Calculated properties

AuCd4 (I4/m) (on the lattice of AuAg4) was studied in r²SCAN, where its K<sub>0</sub> equals 158 GPa. BiNiO3 (R3c) was studied in PET-OMAD-S (machine-learned potential), where its atomic volume equals 11.1 A^3/atom. V2GaSi (P63/mmc) was studied in PBEsol+DMFT, where its largest screened d-shell local moment in the paramagnetic phase equals 0.332 μB, its largest unscreened (instantaneous) d-shell local moment equals 1.911 μB and its QP mass enhancement equals 1.375. D022 NbPd<sub>3</sub> (#139) was studied in revTPSS, where its density of states N(E) averaged over approximately E<sub>F</sub> ± 0.2 eV equals 0.468 states/eV per atom and its average Fermi velocity equals 4.549 10⁵ m/s. Within r²SCAN, ScNb4Fe5 (P4/mmm) is found to have a density of states N(E) averaged over approximately E<sub>F</sub> ± 0.2 eV of 0.690 states/eV per atom, a spin polarization near the Fermi level of 54.60 % and a maximum atom-resolved spin moment of 1.649 μB. Nb2VN3 (Cm) (+1.2% uniaxial strain along [100]) was studied in r²SCAN, where its atomic volume equals 10.1 A^3/atom. Within GGA-PBEsol, InNi<sub>2</sub>U<sub>2</sub> (#127) is found to have a density of states N(E) averaged over approximately E<sub>F</sub> ± 0.2 eV of 2.390 states/eV per atom, a spin polarization near the Fermi level of 69.00 % and a maximum atom-resolved spin moment of 1.013 μB. tetragonal dizinc titanate was studied in GGA-PBEsol (remark: doubtful), where its harmonic average of the effective mass of holes over crystal directions equals 1.650 m_e. Within HSE, F<sub>6</sub>MgMn (#225) (ferromagnetic alignment) is found to have a maximum atom-resolved spin moment of 2.829 μB. Within r²SCAN+rVV10, a nanosheet of Mo<sub>2</sub>S<sub>3</sub>Te is found to have a m<sub>e</sub>* of 0.56 m_e. Within HSE, CoMoTi<sub>4</sub> (#65) is found to have a calculated electronic band gap of 0.00 eV. CuInMn<sub>2</sub>S<sub>4</sub> (#121) was studied in GGA-PBEsol (remark: doubtful), where its m<sub>e</sub>* equals 0.99 m_e. Within LAK, MoSi<sub>3</sub>Ti<sub>4</sub> (#65) (at p = 8 GPa) is found to have a density of states N(E) averaged over approximately E<sub>F</sub> ± 0.2 eV of 0.761 states/eV per atom. Within HSE06+D3, C<sub>16</sub>H<sub>28</sub>N<sub>2</sub>O<sub>2</sub>Zn (#5) is found to have a calculated electronic band gap of 3.96 eV. Pb<sub>2</sub>STe (#160) was studied in GGA-PBEsol, where its atomic volume equals 29.3 A^3/atom. Within r²SCAN, K2TaBr6 (Fm-3m) is found to have a ΔE<sub>f</sub> of -1.56 eV atom⁻¹. Within GGA-PBEsol, Ag<sub>6</sub>AlLi (#123) is found to have a lowest zone-center optical phonon frequency (negative if imaginary) of 33.15 cm⁻¹. CsO<sub>2</sub>Rb (#15) was studied in r²SCAN, where its m<sub>e</sub>* equals 1.07 m_e. tetradymite-type Bi<sub>2</sub>Se<sub>2</sub>Te was studied in vdW-DF-cx, where its m<sub>e</sub>* equals 0.14 m_e. Within MS-PBEl, BiO<sub>6</sub>PbSbSr (#216) is found to have a ΔE<sub>f</sub> of -1.47 eV atom⁻¹. Within LDA+SOC, MoSe<sub>3</sub>Ta<sub>2</sub>Te<sub>3</sub> (#156) (lattice parameters set to MoPt<sub>2</sub>Se<sub>3</sub>Te<sub>3</sub> values) is found to have a density of states N(E) averaged over approximately E<sub>F</sub> ± 0.2 eV of 0.733 states/eV per atom. Within r²SCAN, NiPdSi<sub>4</sub>Zr<sub>2</sub> (#6) is found to have an average distance from the Zr site to its 12 nearest neighbors of 2.931 Å. Within r²SCAN, ZrCoSi (Pnma) (+1.5% biaxial strain in the (100) plane) is found to have a longest Co bond length in the first coordination shell of 2.532 Å and an ε<sub>zz</sub> (z normal to the (100) plane) of -0.964 %. BLiSe<sub>2</sub> (#122) was studied in GGA-PBEsol (remark: without LO-TO splitting), where its maximum zone-center phonon frequency (no LO-TO splitting) equals 616 cm⁻¹. Within r²SCAN, Co<sub>2</sub>FeGe (#123) (+0.8% isotropic strain within the (001) plane) is found to have a density of states N(E) averaged over approximately E<sub>F</sub> ± 0.2 eV of 0.268 states/eV per atom, an average Fermi velocity of 5.728 10⁵ m/s, a spin polarization near the Fermi level of 21.23 % and a maximum atom-resolved spin moment of 3.043 μB. RuSeTeTi<sub>6</sub> (#189) was studied in PET-OMat-S (machine-learned potential), where its ΔE<sub>f</sub> equals -0.52 eV atom⁻¹. Within r²SCAN+D3(BJ), C<sub>4</sub>HfV<sub>2</sub>W (#12) is found to have an atomic volume of 10.0 A^3/atom. V3Fe4 (I4/mmm) was studied in MACE-MPA-0 (machine-learned potential), where its G<sub>H</sub> equals 81.44 GPa, its VRH Young's modulus equals 211.2 GPa, its elastic tensor component C<sub>11</sub> equals 250.5 GPa, its elastic tensor component C<sub>12</sub> equals 134.5 GPa, its elastic tensor component C<sub>13</sub> equals 126.5 GPa and its elastic tensor component C<sub>33</sub> equals 282.9 GPa. Within GGA-PBEsol, CaInSn<sub>4</sub> (#71) is found to have an atomic volume of 26.9 A^3/atom. Cs2AgBiCl6 double perovskite (Fm-3m) (-1.5% biaxial strain in the (001) plane) was studied in SevenNet-0 (machine-learned potential), where its E<sub>strained</sub> − E<sub>unstrained</sub> equals 1.102 meV per atom and its mean in-plane normal stress in the tension-positive convention equals -0.401 GPa. CHf<sub>4</sub>NSi<sub>2</sub> (#164) was studied in MACE-MPA-0 (machine-learned potential), where its K<sub>0</sub> equals 157 GPa. tungsten tetrabromide oxide (#79) (-1.5% isotropic strain within the (001) plane) was studied in r²SCAN+rVV10, where its atomic volume equals 25.5 A^3/atom.